| Compound | Space group | Case | Functional | Remark | Result | measured |
|---|---|---|---|---|---|---|
| Sc₄C₂F₃ | #164 | two-dimensional crystal, 2-layer-thick film | rVV10 | - | average DOS within approximately ±0.2 eV of the Fermi level 0.361 states/eV per atom | - |
| Ga₆PdPtBa₂ (112̄0) | #166 | slab thickness = 9.8 Å | PBEsol | doubtful: the cell's symmetry or starting geometry may have kept it from a lower structure | E_surf 0.9 J/m^2 | - |
| tin (110) | #205 | slab thickness = 6.4 Å | r2SCAN | doubtful: the cells may differ in a second way, such as a distortion that only some of them made, so their differences needn't come from the stated change | E_vac − EF 4.3 eV | Sn (β (white tin), I41/amd): work function = 4.3 eV (photoelectric) |
| ordered Sr₀.₇₅Ca₀.₂₅Ag₂ | #5 | - | PET-OMAD-S (machine-learned potential) | - | transverse acoustic velocity vT in polycrystalline form 1.769 km/s; Debye temperature (elastic) 204.5 K | - |